DFT results

baddeleyite (ZrO<sub>2</sub>), complex of Ga substituting for Zr and Ti substituting for Zr, charge 0, spin 1/2, about C1 symmetry, nucleus: Zr with 7 O at 2.05 to 2.23 Å, 2.15 Å from the atom with the most spin
functional: DD-PBE0 on HSE06 geometries
remark: hardly checked against measurements for such a metal; a lower, rearranged state exists; the isotropic part is numerically unsure by about 3 MHz; the isotropic part lacks core polarization
isotropic ⁹¹Zr hyperfine coupling a: 10.7 MHz

ordered Hf<sub>0.5</sub>Zr<sub>0.5</sub>O<sub>2</sub> (space group Pc, monoclinic), complex of Mg substituting for Hf and W substituting for Hf, polar orthorhombic phase, Hf and Zr in alternate (001) planes, charge -1, spin 1/2, about C1 symmetry, nucleus: Zr with 7 O at 2.02 to 2.26 Å, 3.44 Å from the atom with the most spin
functional: PBEsol on HSE06 geometries
remark: hardly checked against measurements for such a metal; the isotropic part is numerically unsure by about 3 MHz; the isotropic part lacks core polarization
isotropic ⁹¹Zr hyperfine coupling a: -16.6 MHz

ZrSiO<sub>4</sub> (space group I4<sub>1</sub>/amd, tetragonal), complex of N substituting for O and P substituting for Si, charge +1, spin 1/2, about Cs symmetry, nucleus: Zr with 7 O at 2.09 to 2.30 Å and 1 N at 2.26 Å, 2.26 Å from the atom with the most spin
functional: r²SCAN on HSE06 geometries
remark: the isotropic part is numerically unsure by about 3 MHz; the isotropic part lacks core polarization; in a test radical the isotropic part was over 25% off the all-electron value
isotropic ⁹¹Zr hyperfine coupling a: 12.1 MHz

monoclinic HfO2 (space group P21/c), Ta on Hf's site next to Zr on Hf's site, charge -1, spin 1, about C1 symmetry, nucleus: Zr with 7 O at 2.06 to 2.29 Å, part of the defect, 3.33 Å from the atom with the most spin
functional: HSE06
remark: hardly checked against measurements for such a metal; the isotropic part is numerically unsure by about 3 MHz; the isotropic part lacks core polarization
isotropic ⁹¹Zr hyperfine coupling a: 3.61 MHz

alpha-Al<sub>2</sub>O<sub>3</sub> (space group R-3c, rhombohedral), complex of Zn substituting for Al and Zr substituting for Al, charge +1, spin 1/2, about C1 symmetry, nucleus: Zr with 6 O at 1.96 to 2.19 Å, part of the defect, 4.28 Å from the atom with the most spin
functional: r²SCAN on HSE06 geometries
remark: the isotropic part is numerically unsure by about 3 MHz; the isotropic part lacks core polarization; in a test radical the isotropic part was over 25% off the all-electron value
isotropic ⁹¹Zr hyperfine coupling a: 0.27 MHz